Computed values

r2SCAN+D4+SOC run on In₂GaSbP₂ (C2/m, no. 12) (remark: doubtful: it includes the strain energy of another functional's geometry) finished: energy of mixing from In2GaSb3 and In2GaP3 in the C2/m structure = 15.94 meV/atom
rMS-RPBEl run on In₄Ga₂SbP₅ (C2/m, no. 12) (remark: doubtful: it includes the strain energy of another functional's geometry) finished: energy of mixing from In2GaSb3 and In2GaP3 in the C2/m structure = 7.376 meV/atom